Calculated properties

dried non-crystalline SiO₂ with strained, surface-exposed Si and free OH at an areal density of 1.4 nm⁻², N atom (in C6H16HfN2; bonded to 2 C and Hf) of reacted Hf(NEtMe)4 (split into C6H16HfN2 (on O and Si) and 2 × C3H8N (on Si)), adsorption density 0.69 nm⁻² / PBEsol ΔSCF on r2SCAN+rVV10 geometries (remark: not checked against measurements; one small patch, and a learned potential made the glass; the surface is metastable, as it has a lower form; other products may be lower) / binding-energy offset of the N 1s photoemission line from that of N bonded to one Hf and 2 C in Hf(NMeEt)4 gas: 0.46 eV
baddeleyite-type hafnium oxide, N substitutional on O paired with a F substitutional on O, charge 0, on the O site with 3 Hf at 2.04 to 2.14 Å and the O site with 4 Hf at 2.14 to 2.25 Å, atom: N with 4 Hf at 2.11 to 2.19 Å, 1 F at 2.54 Å and 3 O at 2.63 to 2.72 Å, part of the defect / PBEsol ΔSCF on r2SCAN geometries (remark: such values missed their lab check) / N 1s core-level binding energy shift relative to substitutional N on the O site in charge state -1: 0.35 eV
disilicon dinitride oxide (Cmc2₁, No. 36), vacancy on the O sublattice paired with antisite N on the O sublattice, charge +1, atom: N with 3 Si at 1.65 to 1.76 Å, 2.7 Å from the defect / HSE06 ΔSCF on r2SCAN geometries (remark: such values missed their lab check) / EB(N 1s) − EB(N 1s, perfect crystal): 1.43 eV
beta-Si3N4 (P63/m), C on Si's site next to O on N's site, charge +1, on the N site with 3 Si at 1.73 Å, atom: N with 1 C at 1.40 Å and 2 Si at 1.81 to 1.84 Å, 1.4 Å from the defect / r2SCAN ΔSCF (remark: such values missed their lab check) / N 1s XPS chemical shift vs. the equivalent site in the defect-free crystal: 1.79 eV / N 1s BE shift referenced to the mean over N sites in the pristine host: 1.89 eV / initial-state contribution to the N 1s core-level shift relative to the same site in the perfect crystal: 2.00 eV / core-hole screening component of the nitrogen 1s XPS chemical shift vs. the same crystallographic site in the defect-free crystal: -0.21 eV
Mo(110), with half a layer of O in threefold hollows (2×1), N atom (in N2; bonded to N) of reacted N2O (split into N2 (on Mo) and O (on Mo)), coverage 0.89 per nm² / PBEsol ΔSCF on r2SCAN+rVV10 geometries (remark: not checked against measurements; other products may be lower) / core-level N 1s binding-energy shift (relative to N bonded to N and O in gaseous N2O, after adding the adsorbate-free surface's work function): -8.28 eV
wurtzite aluminum nitride, vacancy on the Al sublattice paired with a Si substitutional on Al, charge -2, atom: N with 1 Si at 1.68 Å and 2 Al at 1.83 to 1.84 Å, 1.7 Å from the defect / r2SCAN ΔSCF (remark: such values missed their lab check) / EB(N 1s) − EB(N 1s, perfect crystal): -1.59 eV / N 1s initial-state CLS vs. defect-free bulk: -1.61 eV / screening contribution to the N 1s binding-energy shift with respect to the pristine crystal: 0.02 eV